DFT results

HSE06+BSE run on GaAl3N4 (space group Pm, #6) finished: refractive index at 589 nm with excitons = 2.203
SevenNet-0 (machine-learned potential) run on MnPtCoNi5 (space group P4/mmm, #123) finished: lowest optical phonon at the zone centre (negative if imaginary) = 103.4 cm⁻¹